Simulation summary

At the DFT (r2SCAN) level, Li (lithium) in Im-3m shows a volumetric mass density of 0.55 g/cm³, an energy relative to competing phases of 0 meV/atom, a cohesive energy of the solid of 1.58 eV per atom and a density of states at the Fermi energy of 0.43 per eV per atom. Experiment gives it a density of 0.534 g/cm³ (specific gravity) and a cohesive energy of 1.66 eV per atom.

At the r2SCAN+U level, NiVO(PO₄) in C2/c shows an energy relative to competing phases of -20 meV/atom.

At the r2SCAN+rVV10 level, ZnSi4P4Br2 in R-3m shows a magnetization M of 0.0 μ_B/atom.

At the r2SCAN0 level, B2 calcium oxide shows a calculated smallest direct band-gap energy Eg,dir of 5.93 eV, a volumetric mass density of 3.86 g/cm³ and an energy relative to competing phases of 486 meV/atom. When CaO (phase not stated) is measured, the smallest direct gap is 6.88 eV (2 K, at X). When CaO (rock salt, Fm-3m) is measured, the density is 3.346 g/cm³ (298 K, X-ray density).

According to DFT (r2SCAN), PrTaO4 in P2/c has a formation energy per atom of -3.5 eV per atom.

According to DFT (r2SCAN), CrAsS in P2₁3 has a volumetric mass density of 5.01 g/cm³, an energy relative to competing phases of 70 meV/atom and a cohesive energy of the solid of 3.71 eV per atom.

At the DFT-PBE level, AgPO₃ (silver metaphosphate) in I-4m2 shows a calculated smallest direct band-gap energy Eg,dir of 2.76 eV.

At the DFT (r2SCAN) level, Ta3NbC4 in Pm-3m shows a volumetric mass density of 12.74 g/cm³, a cohesive energy of the solid of 8.27 eV per atom and a density of states at the Fermi energy of 0.32 per eV per atom.